First-principles data

Q: What does PBEsol give for Na2AlThHO4 (I4/mcm)?
A: The shear elastic modulus is 51 GPa and the elastic modulus is 129 GPa.

Q: What does r²SCAN give for AlZr₃Si₂Se₃ (Pmmn)?
A: The shear elastic modulus is 76 GPa and the elastic modulus is 186 GPa.

Q: What does r²SCAN give for CaCu2SiS4 (I-42m)?
A: The shear elastic modulus is 17 GPa and the elastic modulus is 47 GPa.

Q: What does r²SCAN give for CoN (F4̄3m)?
A: The shear elastic modulus is 56 GPa and the elastic modulus is 152 GPa.

Q: What does r2SCAN+rVV10 give for Sc₂InO (Cmcm)?
A: The shear elastic modulus is 48 GPa and the elastic modulus is 126 GPa.

Q: What does r2SCAN+rVV10 give for ScSb₂Te₂ (R3̄m)?
A: The shear elastic modulus is 15 GPa and the elastic modulus is 40 GPa.

Q: What does r²SCAN give for Hf₅Si₃ (P6₃/mcm)?
A: The shear elastic modulus is 96 GPa and the elastic modulus is 237 GPa.

Task: estimate the r²SCAN result for Zn₅Sn₃P₆Te₂ (I4̄3m).
Answer: shear elastic modulus 38 GPa and elastic modulus 96 GPa

Task: estimate the r²SCAN result for CaNi4Ga6 (P-6m2).
Answer: shear elastic modulus 50 GPa and elastic modulus 132 GPa

Q: What does r²SCAN give for AgCuO₂ (C2/m)?
A: The shear elastic modulus is 17 GPa and the elastic modulus is 47 GPa.

Q: What does r2SCAN+rVV10 give for VS2 (P31m)?
A: The shear elastic modulus is 32 GPa and the elastic modulus is 77 GPa.

Q: What does r2SCAN+rVV10 give for Tc₃GeAs₆ (R3̄m)?
A: The shear elastic modulus is 113 GPa and the elastic modulus is 277 GPa.

Task: estimate the r²SCAN result for LuAg₃O₆ (P3₁21).
Answer: shear elastic modulus 43 GPa and elastic modulus 114 GPa

Q: What does r²SCAN give for RhB (P-6m2)?
A: The shear elastic modulus is 63 GPa and the elastic modulus is 177 GPa.

Task: estimate the r2SCAN+rVV10 result for Rb₂TlAs₂Cl₉ (P3̄m1).
Answer: shear elastic modulus 11 GPa and elastic modulus 28 GPa

Task: estimate the r²SCAN result for KBa₇Hf₄Ta₄O₂₄ (P4̄3m).
Answer: shear elastic modulus 103 GPa and elastic modulus 260 GPa

Q: What does r2SCAN+D4 give for P₄S₁₀ (P1̄)?
A: The shear elastic modulus is 5 GPa and the elastic modulus is 13 GPa.

Q: What does r2SCAN+rVV10 give for KV₂Mo₂O₈(AsO₄) (P1)?
A: The shear elastic modulus is 29 GPa and the elastic modulus is 67 GPa.

Task: estimate the PBEsol result for ScTi3Sn7SbO16 (C2/m).
Answer: shear elastic modulus 22 GPa and elastic modulus 59 GPa

Q: What does r²SCAN give for ScHf2Ti6N9 (P-31m)?
A: The shear elastic modulus is 188 GPa and the elastic modulus is 459 GPa.

Q: What does r²SCAN give for Li₂NH (Pnma)?
A: The shear elastic modulus is 35 GPa and the elastic modulus is 82 GPa.

Q: What does r2SCAN+rVV10 give for WCoP (Pnma)?
A: The shear elastic modulus is 132 GPa and the elastic modulus is 346 GPa.

Q: What does r²SCAN give for Li₃CuHgZnSnSiS₈ (P1)?
A: The shear elastic modulus is 21 GPa and the elastic modulus is 56 GPa.

Task: estimate the r²SCAN result for Zr2N2Po (I4/mmm).
Answer: shear elastic modulus 43 GPa and elastic modulus 114 GPa